Simulation summary

PET-OMAD-S (machine-learned potential) run on Ga4BAs5 (I-4m2, No. 119) finished: volume per atom = 21 Å3/atom
EAM (force field) run on TaPt2Ni (I-4m2, No. 119) finished: volume per atom = 14 Å3/atom
r2SCAN run on InGaAl3Sb5 (Imm2, No. 44) finished: volume per atom = 30 Å3/atom
rev-vdW-DF2 run on WTiSe3Te (P3m1) finished: volume per atom = 23 Å3/atom